Simulation summary

Task: estimate the DFT (r2SCAN) result for an O atom (neighbours Ga at 1.85 Å (which has 3 O), Zn at 2.03 Å (5 O), Zn at 2.07 Å (4 O), Zn at 2.22 Å (5 O); 3.2 Å from the defect) at an O vacancy (charge +1; the missing O was bonded to 1 In, 1 Ga and 2 Zn; nearest metals Ga at 1.9 Å, Zn at 2.2 Å, Zn at 2.2 Å, In at 2.9 Å and Ga at 3.2 Å) in amorphous phase of In-Ga-Zn-O with 4:2:3 cation stoichiometry (remark: not checked against measurements; a learned potential made the glass; this form is never the stable one in HSE06).
Answer: contact hyperfine parameter for O-17 -35.2 MHz, ¹⁷O hyperfine principal value (smallest in magnitude) -19.3 MHz, ¹⁷O hyperfine principal value (intermediate in magnitude) -19.5 MHz and largest-magnitude principal value of the ¹⁷O hyperfine tensor -66.9 MHz

Q: What does LAK on r2SCAN geometries give for an O atom (bonded to 3 Ga; 3.35 Å from the defect) at an O vacancy (charge +2; the missing O was bonded to 1 In, 1 Ga and 1 Zn; nearest metals In at 2.3 Å, Zn at 2.4 Å, Ga at 2.7 Å, Zn at 2.9 Å and Zn at 3.5 Å) in amorphous InGaZnO4 of low density (4.75 g/cm³) (remark: such values missed their lab check; a learned potential made the glass; includes a lasting rearrangement of the glass)?
A: The NQCC C_Q for ¹⁷O is 2.72 MHz.